First-principles data

Within r2SCAN, orthorhombic Ag2SiSe3(100) surface (space group Cmc2_1, #36) (6.0 Å thick film) is found to have a valence band maximum below the vacuum level of 5.63 eV.
A Sn-for-Mg substitution (Sn_Mg) in hexagonal MgAlB4 (space group P6/mmm, #191) (1 in every 4 substituted) was studied in r2SCAN (remark: doubtful), where its ΔE_sub equals 3.37 eV.
A Pd-for-Cu substitution (Pd_Cu) (site 3 of 3) in tetragonal Sr2Cu4Ga3Sn (space group P-4m2, #115) (with 6.25% palladium) was studied in r2SCAN+SOC, where its near-Fermi-level density of states (DOS, window half-width ≈ 0.4 eV) equals 0.426 states/eV per atom.
A neutral missing Sc atom (v_Sc) (6-fold site) in monoclinic Sc6InS4 (space group P2_1/m, #11) (pure-element reservoirs, 44-atom supercell) was studied in r2SCAN, where its formation energy E_f equals 1.32 eV.